Computed values

Calculations on a free-standing 2D crystal of tin diselenide (SnSe₂) with GGA-PBE yield a CBM depth below vacuum of 5.2 eV.

With GGA-PBE, we obtain for a free-standing 2D crystal of NbOS an electronic density of states near the Fermi level (within about 0.2 eV) of 1.207 states/eV per atom.

With PET-OMAD-S (machine-learned potential), we obtain for Co₂PF [R3̄m, no. 166] a lowest zone-center optical phonon frequency (negative if imaginary) of -59.09 cm-1.

With GGA-PBE, we obtain for Mg₂GeZnO₄ [R3m, no. 160] a calculated energy band gap of 1.7 eV.

With SevenNet-l3i5+D3(BJ) (machine-learned potential), we obtain for Pb₂HfZrO₆ [R3m, no. 160] (-1.2% biaxial strain in the (11-20) plane) a V/N of 14 Å^3/atom.

With PBEsol+D3(BJ), we obtain for MgZnGa₄O₈ [F4̄3m, no. 216] a directional harmonic mean hole mass ⟨1/m_h*⟩⁻¹ of 2.141 m0.

Calculations on aluminum telluride (Al₂Te₃) [P3̄m1, no. 164] (+2.4% uniaxial strain along [11-20], other dimensions held) with PBE+D3(BJ) yield an average distance from each atom to its closest neighbor of 2.741 Å, a shortest bond length from Al to its first coordination sphere of 2.691 Å and a longest Al–neighbour distance in the first coordination sphere of 2.989 Å.

With DFT-LDA, we obtain for K5Cd2As3 [I4/mmm] a V/N of 28 Å^3/atom.

With GGA-PBE, we obtain for wurtzite aluminum arsenide [P6₃mc, no. 186] a calculated energy band gap of 1.7 eV. In the lab, AlAs (F-43m) shows a band gap of 2.16 eV (approximate).

Calculations on WMo₃N₄ [C2/m, no. 12] (+4.5% shear strain between [100] and [010]) with PET-OMAD-S (machine-learned potential) yield an energy relative to the unstrained structure of 16.82 meV atom⁻¹ and a stress in shear of 12.54 GPa.

Calculations on VNiSi [F4̄3m, no. 216] (+1.12% shear strain between [001] and [110]) with GGA-PBE yield a total magnetic moment per atom of 0.3 μB/atom.

With GLLB-SC, we obtain for HfSnS₂Se₂ [P3m1, no. 156] an electron band mass of 0.51 m0.

Calculations on Pb₆SnTe₇ [R3̄, no. 148] with GGA-PBEsol (remark: doubtful) yield a directional harmonic mean hole mass ⟨1/m_h*⟩⁻¹ of 0.088 m0.

Calculations on NaLiMg₂F₆ [Amm2, no. 38] (at 5 GPa) with r²SCAN yield a calculated lowest direct bandgap of 8.594 eV.

With LAK, we obtain for TeSe₃ [Fmmm, no. 69] (remark: doubtful: it includes the strain energy of another functional's geometry) a total-energy difference E − E(ordered Cmmm) of -14.68 meV atom⁻¹.

With MACE-MPA-0 (machine-learned potential), we obtain for Al3NP2 [C222] (-2% uniaxial strain along [100]) a V/N of 17 Å^3/atom.